Simulation summary

Sr2Cu2Ga in C2/c by r²SCAN → plasma frequency 2.87 eV, rms Fermi velocity 3.68 ×10⁵ m/s, resistivity times mean free path 24.2 ×10⁻¹⁶ Ω m², lowest plasma frequency 2.27 eV, highest plasma frequency 3.70 eV, resistivity times mean free path along best axis 15.4 ×10⁻¹⁶ Ω m²
Ge4MnNiY2 in Amm2, #38 by r²SCAN → plasma frequency 2.37 eV, rms Fermi velocity 2.79 ×10⁵ m/s, resistivity times mean free path 26.7 ×10⁻¹⁶ Ω m², lowest plasma frequency 1.98 eV, highest plasma frequency 2.65 eV, resistivity times mean free path along best axis 21.9 ×10⁻¹⁶ Ω m²
Ni2RhTi3 in P2/m, #10 by r²SCAN → plasma frequency 3.56 eV, rms Fermi velocity 2.86 ×10⁵ m/s, resistivity times mean free path 11.7 ×10⁻¹⁶ Ω m², lowest plasma frequency 3.04 eV, highest plasma frequency 3.92 eV, resistivity times mean free path along best axis 9.41 ×10⁻¹⁶ Ω m²
Ca3HfPt4 in P4/mmm by r²SCAN → plasma frequency 4.37 eV, rms Fermi velocity 6.12 ×10⁵ m/s, resistivity times mean free path 17.4 ×10⁻¹⁶ Ω m², lowest plasma frequency 3.27 eV, highest plasma frequency 4.82 eV, resistivity times mean free path along best axis 15.2 ×10⁻¹⁶ Ω m²
FePt14Rh in Amm2, #38 by r²SCAN → plasma frequency 4.95 eV, rms Fermi velocity 3.43 ×10⁵ m/s, resistivity times mean free path 7.95 ×10⁻¹⁶ Ω m², lowest plasma frequency 3.83 eV, highest plasma frequency 5.49 eV, resistivity times mean free path along best axis 6.83 ×10⁻¹⁶ Ω m²
NiIrCu2 in P4mm by r²SCAN → plasma frequency 5.09 eV, rms Fermi velocity 4.93 ×10⁵ m/s, resistivity times mean free path 10.5 ×10⁻¹⁶ Ω m², lowest plasma frequency 4.27 eV, highest plasma frequency 5.45 eV, resistivity times mean free path along best axis 9.10 ×10⁻¹⁶ Ω m²
SrAg6Zn6 in Immm by r²SCAN → plasma frequency 5.95 eV, rms Fermi velocity 8.57 ×10⁵ m/s, resistivity times mean free path 12.6 ×10⁻¹⁶ Ω m², lowest plasma frequency 5.80 eV, highest plasma frequency 6.05 eV, resistivity times mean free path along best axis 12.1 ×10⁻¹⁶ Ω m²
Ca3Ge2Si2 in Immm by r²SCAN → plasma frequency 3.57 eV, rms Fermi velocity 4.86 ×10⁵ m/s, resistivity times mean free path 19.7 ×10⁻¹⁶ Ω m², lowest plasma frequency 2.91 eV, highest plasma frequency 4.55 eV, resistivity times mean free path along best axis 13.0 ×10⁻¹⁶ Ω m²